Simulation summary

When the 4-formula-unit SrTiO3 perovskite supercell with 1 La substituted for Sr and 1 Al for Ti (lowest arrangement found, (110) film clamped to the lattice of SrRuO3, space group P1, pseudocubic axes a ≤ b) is calculated with r²SCAN+rVV10 (remark: not checked against measurements; for one orientation of the dopants; its symmetry isn't settled), the lattice parameter a is 3.869 Å, the lattice parameter b is 3.871 Å, the lattice parameter c is 3.910 Å, the V_f.u. is 58.54 Å^3, the mean bridging-anion bond angle between neighbouring octahedra is 172.2 deg and the largest deviation of α, β or γ from 90° is 1.2 deg.
When a C atom (in CH3O3S; bonded to 3 H and S) of the adsorbed product of the step OH* + MeSO3H → O3SMe* + H2O on hydroxylated bixbyite In2O3(111), with 3.4 bridging OH per nm² (coverage 0.56 per nm²) is calculated with r²SCAN ΔSCF on r²SCAN+rVV10 geometries (remark: its lab check passed, but had no case like this; the product may have lower forms), the C 1s XPS binding energy referred to the vacuum level of the surface before adsorption and calibrated to a single measured peak is 290.85 eV.
When the adsorption system AlH(N(CH3)3) on rhodium (111) is calculated with RPBE//rev-vdW-DF2 (remark: the same calculation in rev-vdW-DF2 missed its lab check), the E_form using solid Al and CH4, NH3 and H2 gases as references is 1.12 eV.
We ran harmonic transition-state theory on r²SCAN+rVV10//rev-vdW-DF2 on the surface reaction cyclo[CH(SiH)CHCHCHCH](ads) → cyclo[CH(Si)CHCHCHCH](ads) + H(ads) on IrSi(011) (Si termination, b < a < c setting) (remark: the same calculation in rev-vdW-DF2 missed its lab check on barriers) and found that its log10 k_fwd (s⁻¹) at 200 °C is 9.5, its log10 k_fwd (s⁻¹) at 300 °C is 10.2, its log10 k_fwd (s⁻¹) at 400 °C is 10.7 and its lg(k_rev/s⁻¹) at 300 °C, site-normalised, unit coverages is 11.8.